DFT results

t-HfO₂, S_O / DD-RSH-CAM (remark: this charge state isn't settled) / distance from the S atom to its nearest neighbour, Hf (charge -2) 2.40 Å / displacement of the S atom from the lattice site (charge -2) 0.44 Å / distance from the S atom to its nearest neighbour, Hf (charge -4) 2.39 Å / displacement of the S atom from the lattice site (charge -4) 0.31 Å